Crystal & Space group & System & Theory & Remark & Result \\
\hline
hcp rhenium & P6$_3$/mmc, #194 & (11$\bar{2}$0)-plane biaxial strain: +3%, cell clamped out of plane & PET-OMat-S (machine-learned potential) & - & strain energy E$_s$ 62.71 meV/atom; ⟨σ$_∥$⟩ (tension positive) 20.23 GPa \\
CoPt2Ni & P3m1 & +3% biaxial strain in the (0001) plane, other dimensions held & PET-OMat-S (machine-learned potential) & - & strain energy E$_s$ 35.62 meV/atom; ⟨σ$_∥$⟩ (tension positive) 12.87 GPa \\
LuYAl2O6 & R32 & -2% biaxial strain in the (0001) plane & PET-MAD-S 1.6+D3(BJ) (machine-learned potential) & - & strain energy E$_s$ 13.59 meV/atom; ⟨σ$_∥$⟩ (tension positive) -11.33 GPa \\
WMoSe2Te2 & P-6m2 & -1.2% biaxial strain in the (0001) plane & MACE-MPA-0+D3(BJ) (machine-learned potential) & - & strain energy E$_s$ 3.406 meV/atom; ⟨σ$_∥$⟩ (tension positive) -2.045 GPa \\
tetragonal CuNi$_2$Co & P4mm, #99 & -3% equibiaxial strain in (001) & EAM (force field) & - & strain energy E$_s$ 14.09 meV/atom; ⟨σ$_∥$⟩ (tension positive) -7.176 GPa \\
tetragonal Al$_5$CuW$_2$ & P4/mmm, #123 & uniaxially strained by +1.6% along [100], zero transverse strain & SevenNet-l3i5 (machine-learned potential) & - & strain energy E$_s$ 2.068 meV/atom; uniaxial stress (+ tensile, − compressive) 2.775 GPa \\
delafossite copper aluminum oxide & R$\bar{3}$m, #166 & -2.4% equibiaxial strain in (0001) & LDA & - & strain energy E$_s$ 13.54 meV/atom; ⟨σ$_∥$⟩ (tension positive) -9.882 GPa \\
hexagonal SnTiCo & P6$_3$/mmc, #194 & +1% equibiaxial strain in (10$\bar{1}$0) & PET-OMAD-S (machine-learned potential) & - & strain energy E$_s$ 1.609 meV/atom; ⟨σ$_∥$⟩ (tension positive) 1.611 GPa \\
hexagonal In$_2$SbI & P6$_3$mc, #186 & -1% equibiaxial strain in (0001) & PET-OMat-S+D3(BJ) (machine-learned potential) & - & strain energy E$_s$ 1.068 meV/atom; ⟨σ$_∥$⟩ (tension positive) -0.433 GPa \\
orthorhombic LiC & Immm, #71 & +2.4% equibiaxial strain in (001) & GGA-PBEsol & - & strain energy E$_s$ 4.611 meV/atom; ⟨σ$_∥$⟩ (tension positive) 2.833 GPa \\
hexagonal AlTi$_4$C$_2$As & P$\bar{6}$m2, #187 & uniaxially strained by +3% along [1$\bar{1}$00], zero transverse strain & MACE-MPA-0 (machine-learned potential) & - & strain energy E$_s$ 9.949 meV/atom; uniaxial stress (+ tensile, − compressive) 7.585 GPa \\
tetragonal Zn$_2$STe & P$\bar{4}$m2, #115 & -1% equibiaxial strain in (001) & GGA-PBE & - & strain energy E$_s$ 1.195 meV/atom; ⟨σ$_∥$⟩ (tension positive) -0.758 GPa \\
tetragonal PbZnAg$_2$S$_4$ & I$\bar{4}$2m, #121 & +1.2% equibiaxial strain in (100) & SevenNet-l3i5 (machine-learned potential) & - & strain energy E$_s$ 0.823 meV/atom; ⟨σ$_∥$⟩ (tension positive) 0.457 GPa \\
monoclinic Mo$_2$WS$_6$ & Cm, #8 & +0.75% uniaxial strain parallel to [010] & GFN1-xTB (tight binding) & - & strain energy E$_s$ 0.487 meV/atom; uniaxial stress (+ tensile, − compressive) 1.164 GPa \\
rhombohedral W$_4$Ta$_3$ & R3, #146 & shear strain of +1.5% between the [1$\bar{1}$00] and [11$\bar{2}$0] directions & PET-MAD-S 1.6 (machine-learned potential) & - & strain energy E$_s$ 0.930 meV/atom; shear stress 1.251 GPa \\
rhombohedral Tl$_2$Cs$_2$I$_3$Cl$_3$ & R3m, #160 & -0.5% equibiaxial strain in (0001) & SevenNet-l3i5 (machine-learned potential) & - & strain energy E$_s$ 0.124 meV/atom; ⟨σ$_∥$⟩ (tension positive) -0.086 GPa \\
1T-tin diselenide & - & shear strain of +4.5% between the [1$\bar{1}$00] and [11$\bar{2}$0] directions & MACE-MPA-0+D3(BJ) (machine-learned potential) & - & strain energy E$_s$ 4.906 meV/atom; shear stress 1.356 GPa \\
HfTiO4 & C2/m & +0.8% biaxial strain in the (001) plane & PET-OMAD-S (machine-learned potential) & - & strain energy E$_s$ 1.406 meV/atom; ⟨σ$_∥$⟩ (tension positive) 2.268 GPa \\
cubic barium titanate & - & shear strain of +2.4% between the [001] and [110] directions & GGA-PBE & - & strain energy E$_s$ 2.766 meV/atom; shear stress 2.848 GPa \\
monoclinic indium monoselenide & - & +2.4% equibiaxial strain in (001) & PET-MAD-S 1.6+D3(BJ) (machine-learned potential) & - & strain energy E$_s$ 5.992 meV/atom; ⟨σ$_∥$⟩ (tension positive) 1.483 GPa \\
aluminum nitride & - & atomically thin sheet, +1.6% uniaxial strain along the shortest lattice vector, other dimensions fixed & GGA-PBEsol & - & strain energy E$_s$ 4.725 meV/atom; 2D uniaxial stress σ (positive in tension) 2.250 N/m \\
tetragonal ZrHfSi$_2$O$_8$ & I$\bar{4}$m2, #119 & -4.5% equibiaxial strain in (001) & PET-OMAD-S (machine-learned potential) & - & strain energy E$_s$ 58.77 meV/atom; ⟨σ$_∥$⟩ (tension positive) -20.82 GPa \\
tetragonal potassium disilicate & I4$_1$/a, #88 & +1% equibiaxial strain in (110) & PET-OMAD-S (machine-learned potential) & - & strain energy E$_s$ 0.701 meV/atom; ⟨σ$_∥$⟩ (tension positive) 0.692 GPa \\
cubic scandium nitride & - & (001)-plane biaxial strain: +3.6%, cell clamped out of plane & WC & - & strain energy E$_s$ 42.10 meV/atom; ⟨σ$_∥$⟩ (tension positive) 15.10 GPa \\
Ge7Si & R3 & +1.5% shear strain between [0001] and [1-100] & PET-MAD-S 1.6 (machine-learned potential) & - & strain energy E$_s$ 0.683 meV/atom; shear stress 0.709 GPa \\
rhombohedral GaInSc$_2$O$_6$ & R3, #146 & -3.6% equibiaxial strain in (0001) & GGA-PBEsol & doubtful & strain energy E$_s$ 34.58 meV/atom \\
rhombohedral Ti$_3$Lu$_4$O$_{12}$ & R$\bar{3}$, #148 & -3% equibiaxial strain in (0001) & GGA-PBEsol & - & strain energy E$_s$ 26.44 meV/atom; ⟨σ$_∥$⟩ (tension positive) -12.78 GPa \\
Cu2ZnSnSe4 & I-42m & +1.6% biaxial strain in the (001) plane, other dimensions held & GGA-PBEsol & - & strain energy E$_s$ 4.608 meV/atom; ⟨σ$_∥$⟩ (tension positive) 2.099 GPa \\
2H-CuGaO2 & P63/mmc & -1.5% biaxial strain in the (0001) plane & GGA-PBE & - & strain energy E$_s$ 4.686 meV/atom; ⟨σ$_∥$⟩ (tension positive) -4.187 GPa \\
Ta4NbC5 & R-3m & +3% biaxial strain in the (0001) plane & SevenNet-0 (machine-learned potential) & - & strain energy E$_s$ 24.65 meV/atom; ⟨σ$_∥$⟩ (tension positive) 11.65 GPa \\
tetragonal TaRuBa$_2$O$_6$ & P4/mmm, #123 & +3.6% equibiaxial strain in (001) & SevenNet-0 (machine-learned potential) & - & strain energy E$_s$ 29.53 meV/atom; ⟨σ$_∥$⟩ (tension positive) 9.163 GPa \\
monoclinic SnSiGe$_2$ & Pm, #6 & +2% uniaxial strain parallel to [001] & GFN1-xTB (tight binding) & - & strain energy E$_s$ 3.019 meV/atom; uniaxial stress (+ tensile, − compressive) 1.917 GPa \\